First-principles data

[DFT (LDA)] zirconium platinum sulfide ZrPtS4 (P2/m): hole effective mass (harmonic mean over directions) = 0.439 mₑ
[DFT (LDA)] AlBNP (P3m1), under biaxial strain of +1% in the (0001) plane: volume per atom = 11.4 Å3/atom